Simulation summary

ThCr2Si2-type SrCo$_2$P$_2$ (001) (I4/mmm), a half layer of Sr termination above P / r²SCAN / atom-projected moment m of the Co atoms closest to the surface 0.54 μ_B
KBaFeO$_3$ (001) (Cmce), O termination above Ba / r2SCAN+U / atom-projected moment m of the Fe atoms closest to the surface 3.62 μ_B
Si$_3$C (100) (P$\bar{4}$m2), SiC termination above 2 Si / r²SCAN / work function 4.3 eV
Y$_3$InO$_6$ (R$\bar{3}$), Zr$_{\mathrm{Y}}$ center / r2SCAN with HSE06 band edges / unpaired-electron count n$_{unp}$ at a net charge of +1 0.00 / unpaired-electron count n$_{unp}$ at a net charge of 0 1 / unpaired-electron count n$_{unp}$ at a net charge of -1 0.00